{"compound": "InGaZnO4", "space_group": "P2/m", "system": "N on O's site next to Sn on Ga's site, Ga and Zn ordered in rows, charge +1, spin 1/2, on the O site with 2 Ga and 2 Zn at a mean 2.03 Å, about C1 symmetry, nucleus: Zn with 4 O at 1.93 to 2.04 Å, 2.52 Å from the atom with the most spin", "method": "HSE06", "remark": "the isotropic part lacks core polarization", "isotropic ⁶⁷Zn hyperfine coupling a [MHz]": -18.5, "axial ⁶⁷Zn hyperfine coupling b (A∥ = a + 2b) [MHz]": 2.37}
{"compound": "wurtzite ZnO", "space_group": "P63mc", "system": "Cu on Zn's site next to a vacancy of Zn, charge -1, spin 1, about Cs symmetry, nucleus: Zn with 4 O at 1.95 to 2.03 Å, 3.22 Å from the atom with the most spin, mean of 2 alike", "method": "HSE06", "remark": "the isotropic part lacks core polarization", "isotropic ⁶⁷Zn hyperfine coupling a [MHz]": -2.60, "axial ⁶⁷Zn hyperfine coupling b (A∥ = a + 2b) [MHz]": -0.41}